Formula & Symmetry & Theory & Result \\
\hline
InNi$_2$Mg$_3$La$_2$ & Cm & r2SCAN & unscreened plasma energy of free electrons 2.62 eV; least unscreened plasma energy over polarisations 1.84 eV; lowest plasmon 11.75 eV; plasmonic quality −ε1/ε2 at 633 nm 0.00; sunlight absorbed by an opaque piece 42 %; daylight through a 10 nm film 19 % \\
MnGa4Al & I4/mcm & r2SCAN & resistivity times mean free path along worst axis 25.3 ×10⁻¹⁶ Ω m² \\
SrMnAs$_2$O$_8$ & C2/m & r2SCAN+U & electron mass (along b) 13 m_e; electron mass (along [10−1]) 14 m_e \\
Cr$_2$Sr$_5$N$_6$ & C2/c & r2SCAN & elastic constant (C46) -8.7 GPa \\